Task: estimate the result of a mean-field microkinetic model on optB88-vdW//rev-vdW-DF2 (worse than guessing on published processes) for thermal ALD of Ir on Ir(111) from Ir(CH2CHCH2)3, then CH3CH(CH3)OH (doses: 10 Pa for 2 s then 100 Pa for 10 s, with 5 s purges) (remark: this model missed its lab check; the precursor already loosens a ligand as it lands; the model has no sink for the precursor's carbon, so any that stays limits growth; no growth of Ir, with solid C favoured; that may be false, as this functional puts deposition too far uphill).
Answer: net per-cycle Ir growth at 300 °C 0.13 atoms/nm²